DFT results

According to SevenNet-0 (machine-learned potential), Ga₃AlAg₄O₄Se₄ (#160) (remark: doubtful: it includes the strain energy of another functional's geometry) has an AgAlOSe–AgGaOSe mixing energy (R3m endmembers as reference) of -1.179 meV atom⁻¹.